Simulation summary

Li6Ti2VF18 (space group #147) / PBE+U / largest single-site spin moment (m_max) 0.990 μ_B
CrSbCo2O6 (space group Cmcm) / PBE+U / largest single-site spin moment (m_max) 2.700 μ_B
NaSnVO4 (space group Pmc21) / r²SCAN / largest single-site spin moment (m_max) 1.820 μ_B
Ag3NiF6 (space group #225) / PBE+U / largest single-site spin moment (m_max) 1.730 μ_B